First-principles data

* α-cristobalite SiO2(101) with 4.9 single silanols per nm², Cl atom (in Cl2HMoO2; bonded to Mo; accepting an H bond from O; one of 2 alike) of the adsorbed product of the step O-MoOCl3* + H2O → O-MoOCl2(OH)* + HCl (earlier: MoOCl4 binds at O-H and loses Cl as HCl), coverage 0.61 per nm²: r²SCAN ΔSCF on r²SCAN+rVV10 geometries (remark: its lab check passed, but had no case like this; the product may have lower forms) Cl 2p3/2 core-level binding energy (CLBE, from the surface's pre-adsorption vacuum level, aligned to one measured peak) 204.41 eV